Calculated properties

Sn at the Ir(111)/TaN(0001) coincidence interface with Ta-terminated WC-type TaN, area per solute 1.02 nm², supercell with 16:13 surface cells, rotation angle 13.9°, in-plane strains in TaN of 2.7% and 2.7% | r²SCAN (remark: not checked against measurements; an idealized interface, with no sites tried inside the TaN; the host has moments that may be an artifact; the conductor would break within itself first) | free-surface segregation energy from a substitutional site in bulk Ir (negative if bound) (solute on the TaN fracture surface): -1.87 eV
Mo at the coincidence interface between Ir(111) and bcc Ta(110), one impurity atom per 0.77 nm², near-coincidence match of 6:5 surface cells, in-plane rotation 19.5°, misfit accommodated by straining the tantalum 0.8% and -1.3% | r²SCAN (remark: not checked against measurements; an idealized interface, with no sites tried inside the Ta; the conductor would break within itself first) | free-surface segregation energy from a substitutional site in bulk Ir (negative if bound) (solute on the Ta fracture surface): 2.43 eV